First-principles data

With rev-vdW-DF2, we obtain for the reaction Al(dmap)(CH3)* → Al(CH3)* + dmap* on Al/Cu-terminated η2-CuAl(001) (axes b < c < a) (dmap: 1-dimethylamino-2-propoxide) (remark: DFT didn't follow the whole path) a breaking Al-O bond distance at the TS of 3.13 Å, a ν_imag of the transition state (magnitude, slab frozen) of 69 cm-1 and a ZPE correction to the forward barrier of -0.04 eV.